At the PET-OMat-S (machine-learned potential) level, a (010)-oriented CdNiPt₂ surface (C2/m, no. 12) (film thickness 6.9 Å) shows a specific surface energy of 1.48 J/m^2.
At the PBE level, a (112̄0)-oriented wurtzite HgSe surface (film thickness 8.9 Å) shows a specific surface energy of 0.09 J/m^2.
At the EAM (force field) level, a (111)-oriented L12 AgPt₃ surface (film thickness 6.8 Å) shows a specific surface energy of 1.89 J/m^2.
At the PBE level, a (100)-oriented D023 Al₃Hf surface (I4/mmm, no. 139) (film thickness 9.8 Å) (remark: doubtful: it includes the strain energy of another functional's geometry) shows a specific surface energy of 1.67 J/m^2.